Calculated properties

1. Cu2FePt (1 0 0) (I-4m2), 7.4 Å film: HSE03 computed VBM–CBM gap 0.00 eV
2. Cu2YZr3 (P4mm): GGA-PBEsol computed VBM–CBM gap 0.00 eV
3. As2Ga2ORb2 (C2/m): DD-RSH-CAM computed VBM–CBM gap 2.02 eV
4. Pt5Ni4 (C2/m), (100) surface, 8.0 Å film: HSE06 computed VBM–CBM gap 0.00 eV
5. HfSSe (C2/m): HISS computed VBM–CBM gap 1.73 eV
6. GaLa2Ni2 (C2/c): HSE12 computed VBM–CBM gap 0.00 eV
7. Hf3Rh2PdAl3 (P-62m), (10-10) surface, 18.5 Å film: r²SCAN+SOC computed VBM–CBM gap 0.00 eV
8. Fe2MnNi (1 0 0) (I4/mmm), 5.2 Å film: HISS computed VBM–CBM gap 0.00 eV
9. NiRh3 (1 0 0) (I4/mmm), 3.7 Å film: optPBE-vdW computed VBM–CBM gap 0.00 eV
10. Ru5RhPt2 (P3m1): HSE06 computed VBM–CBM gap 0.00 eV
11. Nb4Si3Ta (I4/mcm): HSE06 computed VBM–CBM gap 0.00 eV
12. RhNi3Ag2 (P1): HSE06 computed VBM–CBM gap 0.00 eV
13. AlO6RuSr (11-20) (P312), 10.0 Å film: PBEsol+DMFT computed VBM–CBM gap 0.00 eV
14. Hf5MoRu4 (1 1 0) (P4/mmm), 9.1 Å film: r²SCAN+D3(BJ)-ATM computed VBM–CBM gap 0.00 eV
15. O4Sc4Se4Ti (C2/m): HSEsol computed VBM–CBM gap 0.59 eV
16. copper molybdate (1 1 0) (Cmcm), 9.6 Å film: r²SCAN computed VBM–CBM gap 0.22 eV
17. Ag3Te (I4/mmm): HSE06 computed VBM–CBM gap 0.00 eV
18. CNNb2Ta2 (11-20) (P3m1), 4.7 Å film: HISS computed VBM–CBM gap 0.00 eV
19. AuGeRhSe4 (Imma): HSE12s computed VBM–CBM gap 0.56 eV
20. TeSe2 (P-3m1): LDA computed VBM–CBM gap 0.00 eV
21. Cd3Hg3S2Se4 (P1): SCAN+rVV10 (remark: doubtful: the gap is so narrow that the bands may be crossed or inverted) computed VBM–CBM gap 0.08 eV
22. CaCuMg (P21/c): MS-PBEl computed VBM–CBM gap 0.00 eV
23. Hf2MgS4 (C2/m): HSE12s computed VBM–CBM gap 0.00 eV
24. N3Y2Zr (10-10) (P-3m1), 5.8 Å film: r²SCAN+SOC computed VBM–CBM gap 0.00 eV